First-principles data

r2SCAN-D4//ωB97X-D3(BJ) predicts that the gas-phase dissociative ionization e⁻ + WCl5(OtBu) → WCl5⁺ + OtBu + 2 e⁻ (remark: not checked against measurements) has a thermochemical onset at 0 K of 11.47 eV.
PBE0-D3(BJ)//ωB97X-D3(BJ) predicts that the gas-phase ion-pair formation e⁻ + Sn(OH)(iPr-amd) → Sn(iPr-amd)⁺ + OH⁻ + e⁻ (iPr-amd: N,N'-diisopropylacetamidinato) (remark: not checked against measurements) has a thermochemical onset at 0 K of 7.72 eV.
B2GP-PLYP-D3(BJ)//ωB97X-D3(BJ) gives the gas-phase ion-pair formation e⁻ + GaCl2(NMe2) → GaCl2⁻ + NMe2⁺ (rearranged) + e⁻ (remark: not checked against measurements) a thermochemical onset at 0 K of 5.95 eV.
PBE0-D3(BJ)//ωB97X-D3(BJ) gives the gas-phase dissociative electron attachment e⁻ + BMe2(SiMe3) → BMe2⁻ + SiMe3 (remark: not checked against measurements) a thermochemical onset at 0 K of 3.59 eV.
PBE0-D3(BJ)//ωB97X-D3(BJ) predicts that the gas-phase dissociative electron attachment e⁻ + CoH(iPr-amd) → Co(iPr-amd) + H⁻ (iPr-amd: N,N'-diisopropylacetamidinato) (remark: not checked against measurements) has a thermochemical onset at 0 K of 2.48 eV.
CCSD(T)//ωB97X-D3(BJ) gives the gas-phase dissociative electron attachment e⁻ + SiF2(OSiMe3) → SiF(OSiMe3) + F⁻ (remark: not checked against measurements) a thermochemical onset at 0 K of 1.23 eV.
CCSD(T)//ωB97X-D3(BJ) predicts that the gas-phase dissociative electron attachment e⁻ + SiF(NMe2)2 → SiF(NMe2) + NMe2⁻ (remark: not checked against measurements) has a thermochemical onset at 0 K of 1.39 eV.
PBE0-D3(BJ)//ωB97X-D3(BJ) predicts that the gas-phase dissociative ionization e⁻ + As(NEtMe)2(OH) → As(NEtMe)2 + OH⁺ + 2 e⁻ (remark: not checked against measurements) has a thermochemical onset at 0 K of 16.48 eV.
CCSD(T)//ωB97X-D3(BJ) gives the gas-phase dissociative ionization e⁻ + SnMe(OMe)2 → Sn(OMe)2 + CH3⁺ + 2 e⁻ (remark: not checked against measurements) a thermochemical onset at 0 K of 10.54 eV.
B2GP-PLYP-D3(BJ)//ωB97X-D3(BJ) predicts that the gas-phase dissociative electron attachment e⁻ + Co(CO)(NO)(thf) → Co(CO)(thf)⁻ (as loosely held pieces) + NO (thf: tetrahydrofuran) (remark: not checked against measurements; the double hybrid and the other functionals disagree) has a thermochemical onset at 0 K of 1.27 eV.
r2SCAN-D4//ωB97X-D3(BJ) gives the gas-phase ion-pair formation e⁻ + PH(NMe2) → PH⁻ + NMe2⁺ (rearranged) + e⁻ (remark: not checked against measurements) a thermochemical onset at 0 K of 7.75 eV.
ωB97M-V//ωB97X-D3(BJ) predicts that the gas-phase ion-pair formation e⁻ + Cu(acac)(py) → Cu(acac)⁻ + pyridine⁺ + e⁻ (acac: acetylacetonato, py: pyridine) (remark: not checked against measurements) has a thermochemical onset at 0 K of 10.13 eV.
B2GP-PLYP-D3(BJ)//ωB97X-D3(BJ) predicts that the gas-phase dissociative electron attachment e⁻ + Sb(tBu)Cl2 → Sb(tBu)Cl + Cl⁻ (remark: not checked against measurements) has a thermochemical onset at 0 K of -0.04 eV.
CCSD(T)//ωB97X-D3(BJ) predicts that dissociative electron attachment to gas-phase CHF2CF2CHF2 producing CHF2CF2⁻ and CHF2 (parent molecule: 1,1,2,2,3,3-hexafluoropropane) (remark: not checked against measurements) has a thermochemical onset at 0 K of 2.37 eV.
ωB97M-V//ωB97X-D3(BJ) gives the gas-phase dissociative electron attachment e⁻ + WCl5(py) → WCl5⁻ + pyridine (py: pyridine) (remark: not checked against measurements) a thermochemical onset at 0 K of -2.27 eV.
PBE0-D3(BJ)//ωB97X-D3(BJ) predicts that the gas-phase dissociative ionization e⁻ + Sc(SMe)3 → Sc(SMe)2⁺ + SMe + 2 e⁻ (remark: not checked against measurements) has a thermochemical onset at 0 K of 9.73 eV.